First-principles data

rev-vdW-DF2//r²SCAN+rVV10 gives the etch step (*Ge)2GeBr2 + Br(g) → (*Ge)GeBr3 + *Ge• (Br• breaking the Ge-Ge back bond; once the site has reacted with 1 Br2) on Ge(100)-(2×1) surface with every surface dimer terminated by one Br per atom (1.28 nm² slab cell) (remark: not checked against measurements; includes the strain of a crowded layer; its electronic state is in doubt; one ligand starts as a bridge to another atom; other bonds change too; without the halogen atom's spin-orbit coupling) a reaction energy (from the separated reactants to the product) of -0.74 eV. r²SCAN+rVV10 gives the reaction La-O-H* + ZnEt2 → La-O-ZnEt* + C2H6 (next cycle's ligand exchange; following O-H* + LaCp3 → O-La(C5H5)2* + CpH and then O-La(C5H5)2* + H2O → O-La(C5H5)(OH)* + CpH and then O-La(C5H5)(OH)* + H2O → O-La(OH)2* + CpH; the grafted La is bonded to two O and two OH of the surface) on α-cristobalite SiO2(101) with 4.9 single silanols per nm² (1.63 nm² cell) (remark: other bonds change too; the starting surface has a lower form) a zero-point correction to the activation barrier (from the adsorbed state) of -0.13 eV. r²SCAN + one-dimensional multiphonon theory with HSE06 coupling predicts that a vacancy of Zn in zinc-blende ZnS [F-43m] (net spin 1 μB at charge +1 and 0 μB at charge 0) (remark: the spin is unsure; one charge would lose its carrier to a band; such values missed their lab check badly, and real capture can be far faster) has a direct multiphonon capture cross-section at 300 K (hole capture at charge 0) of 9.8e-16 cm². PBEsol on HSE06 geometries predicts that a Ge dangling bond (backed by two Ge and one Si) (charge -1; 0.1 Å into the Si0.25Ge0.75 from the interface; nearest its centre are Ge at 0.0 Å, Si at 2.5 Å and Ge at 2.5 Å) in a stack of SiO₂ on unstrained Si₀.₂₅Ge₀.₇₅(001) (remark: atoms' shifts narrowly missed their lab check; one small model of the interface; the alloy is an ordered stand-in) has an initial-state Ge 2p binding-energy shift caused by the defect (one atom 0.0 Å from the defect's centre) of -1.15 eV, an initial-state Si 2p binding-energy shift caused by the defect (one atom 2.5 Å from the defect's centre) of -0.72 eV, an initial-state Ge 2p binding-energy shift caused by the defect (one atom 2.5 Å from the defect's centre) of -0.52 eV, an initial-state Ge 2p binding-energy shift caused by the defect (one atom 2.6 Å from the defect's centre) of -0.53 eV, an initial-state O 1s binding-energy shift caused by the defect (one atom 3.1 Å from the defect's centre) of -0.28 eV and an initial-state O 1s binding-energy shift caused by the defect (one atom 3.4 Å from the defect's centre) of -0.60 eV. r²SCAN+rVV10 predicts that a free-standing (100) film of 8 cation layers cut from tetragonal (P42/nmc) Hf0.5Zr0.5O2 (indexed on a 3.6 × 3.6 × 5.2 Å cell, Hf and Zr in alternate planes, with 3 HF taken up on each face per 37 Å² cell) (remark: not checked against measurements) has an energy of the crystal that it was cut from relative to the bulk monoclinic (P21/c) phase of 94.5 meV per cation. r2SCAN meta-GGA predicts that Fe replacing Ga adjacent to Cd replacing Ga (Fe(Ga)–Cd(Ga)) in gallium nitride (most stable geometry for each charge state) (remark: the spin is unsure; not checked against measurements) has a lowest principal value of the elastic dipole (positive if it expands the crystal) (charge +1, Fermi level at the valence band top) of 6.9 eV, a middle principal value of the elastic dipole (positive if it expands the crystal) (charge +1, Fermi level at the valence band top) of 8.1 eV and a highest principal value of the elastic dipole (positive if it expands the crystal) (charge +1, Fermi level at the valence band top) of 12.7 eV. HISS gives Si on Zn's site with added H near the interface of amorphous Al2O3 on ZnO(11-20) (2.4 Å into the ZnO from interface 1) (remark: one site in one model; shallow levels aren't counted) a stable charge across the gap of ZnO of 3 e. harmonic transition-state theory on RPBE//rev-vdW-DF2 predicts that H transfer from adsorbed CH₂CHCH₂ to the Ni/Si-terminated NiSi(010) surface (unit cell with b < a < c) to give CH₂CHCH* and H* has a log10 of the forward rate constant in s⁻¹ (200 °C) of 5.5, a log10 of the forward rate constant in s⁻¹ (300 °C) of 6.8, a log10 of the forward rate constant in s⁻¹ (400 °C) of 7.7 and a log10 of the backward rate constant in s⁻¹ (300 °C, per site at unit coverages) of 7.5. DD-PBE0 on HSE06 geometries gives O replacing N adjacent to Ge replacing Al (O(N)–Ge(Al)) in aluminum nitride (charge -1, spin 1/2, about C1 symmetry, nucleus: Al with 4 N at 1.87 to 1.90 Å, 5.04 Å from the atom with the most spin) (remark: this charge is never the stable one; the isotropic part lacks core polarization) an isotropic ²⁷Al hyperfine coupling a of 16.8 MHz and an axial ²⁷Al hyperfine coupling b (A∥ = a + 2b) of 1.08 MHz. r²SCAN on r²SCAN+rVV10 geometries predicts that the reaction Nb-O + NH3 → Nb-NH2 + H-O of one molecule with one Nb-O bond in amorphous-phase Nb₂O₅ (for one representative 2.05 Å Nb–O bond, attacked Nb coordinated by 7 O, leaving O by 2 Nb, Nb–O–Nb angle 110°) (remark: barely checked against measurements; a learned potential made the glass; other bonds change too; probably about 0.2 eV too low, to judge by coupled cluster on molecules; the search is unsure in glasses with a metal; the attacked bond doesn't fully break) has a transition-state energy (relative to the free gas and the empty glass) of 1.71 eV. r2SCAN meta-GGA predicts that an O vacancy with added H near the interface of amorphous HfO2 on amorphous SiO2 (2.0 Å into the amorphous HfO2 from interface 1) (remark: one site in one model; a metastable level in HSE06; the glass itself may hold the carrier; the same calculation in HSE06 missed its lab check) has a transition level above valence band of amorphous HfO2 (+1/0) of 4.34 eV. B3LYP-D4/C-PCM predicts that the third intermediate in the aqueous cleavage of the Si-Si bond of SiF3-Si(GeH3)3 (a cluster model of SiGe) by OH⁻ (3 further explicit waters, etchant at 1 mol/L, associative path; at this point: with the bond broken and a new group on the center) has a Si-Si distance (bond to the leaving group) of 4.172 Å.